Simulation summary

| Formula | Space group | System | Functional | Remark | Electron affinity χ [eV] | experiment |
|---|---|---|---|---|---|---|
| Zr2N2O | Pnma | (001) surface, 16.8 Å film | PBEsol | - | 4.1 | - |
| antifluorite potassium hexachloroplatinate(110) slab | - | slab thickness = 3.4 Å | PBEsol | - | 4.5 | - |
| PtS2 | Pa-3 | (001) surface, 8.7 Å film | r²SCAN | doubtful: the cells may differ in a second way, such as a distortion that only some of them made, so their differences needn't come from the stated change | 5.0 | - |
| wurtzite boron nitride(11-20) slab | - | slab thickness = 5.1 Å | HSE06@PBE | - | 2.0 | BN (cubic, F-43m): electron affinity = -0.3 eV |
| B2CS | - | isolated sheet | PBEsol | doubtful | 3.6 | - |
| KLaTi2O6 | I-42m | (100) surface, 10.9 Å film | PBEsol | - | 3.8 | - |
| SnSSe | P6_3mc | isolated sheet, N = 4 layers | r2SCAN+D3(BJ) | doubtful | 6.0 | - |
| Pb3SSeTe(11-20) slab | P3m1 | slab thickness = 4.3 Å | LDA | - | 3.6 | - |
| BiNbS2Se2 | Pm | isolated sheet, N = 2 layers | HSE06 | doubtful | 5.1 | - |
| VNiSi(110) slab | F-43m | slab thickness = 7.8 Å | PBE | doubtful: the k-points may have missed a band edge, or a crossing of bands | 4.8 | - |
| chalcopyrite copper indium diselenide(110) slab | - | slab thickness = 6.1 Å | PBEsol | - | 4.6 | CuInSe2 (chalcopyrite, I-42d): electron affinity = 4.58 eV (300 K) |
| rutile titanium dioxide(100) slab | - | slab thickness = 11.5 Å | RPBE | - | 5.4 | TiO2 (rutile, P42/mnm): electron affinity = 3.9 eV (approximate) |